Calculated properties

Q: What does r2SCAN+U give for LiCrW2O8 (C2/c)?
A: The √⟨u_a²⟩ of Li at 298 K is 0.124 Å, the rms displacement u_rms of Li along [010] at T = 298 K is 0.157 Å, the square root of the c-axis mean-square displacement (MSD) of Li at 298 K is 0.115 Å, the √⟨u_a²⟩ of Cr at 298 K is 0.058 Å, the rms displacement u_rms of Cr along [010] at T = 298 K is 0.061 Å and the square root of the c-axis mean-square displacement (MSD) of Cr at 298 K is 0.059 Å.

Q: What does r2SCAN+rVV10 give for Ba2MgP2 (Cmc21) (remark: without LO-TO splitting)?
A: The highest-frequency Γ mode without LO–TO splitting is 288 1/cm.